Calculated properties

| crystal | system | functional | result |
|---|---|---|---|
| gaseous SnF2(NH2)⁻ | singlet, anion of: amidodifluorotin | ωB97X-D3(BJ) | shortest center-to-ligand Sn-F distance 2.015 Å; center-to-ligand d_max(Sn–F) 2.028 Å; d(Sn–N) 2.105 Å; angle between two Sn–F bonds 95 deg; minimum bond angle θ(F–Sn–N) 91 deg; widest F–Sn–N angle 96 deg |
| cyclic adsorbate CH2CH2CH2CH2CH2 on the silicon-terminated (011) facet of RhSi (MnP-type phase, lattice constants b < a < c) | - | rev-vdW-DF2 | ΔZPE_ads -0.02 eV; Bader charge on the adsorbate (net) -0.03 e; work function change upon adsorption at one adsorbate per 1.58 nm² -0.22 eV; highest adsorbate normal-mode frequency (harmonic approximation) 2991 1/cm |